Calculated properties

With DFT-PBE, we obtain for CoFe7N2 (space group P4/mmm) an average DOS within approximately ±0.2 eV of the Fermi level of 1.032 states/eV per atom, a spin polarisation in the vicinity of the Fermi level of -53.91 % and a largest local magnetic moment (spin contribution) of 2.975 μ_B.
Calculations on Sr2ZrLaO6 (space group Fm-3m) with PW91 yield an average DOS within approximately ±0.2 eV of the Fermi level of 0.693 states/eV per atom.
With SCAN, we obtain for TiMoSi4 (space group Amm2) (+2.4% biaxial strain in the (100) plane) an average DOS within approximately ±0.2 eV of the Fermi level of 0.531 states/eV per atom.
With PBE+rVV10L, we obtain for HfCrCSi (space group R3m) (at 6 GPa) an average DOS within approximately ±0.2 eV of the Fermi level of 0.524 states/eV per atom and an average Fermi velocity of 2.361 10⁵ m/s.